Calculated properties

ordered Hf₂CrZn₀.₅Cd₀.₅ (space group Pmmm, no. 47), m/n superlattice, m = 1, n = 1 by MACE-MPA-0 (machine-learned potential) => volume per atom 18.3 A^3/atom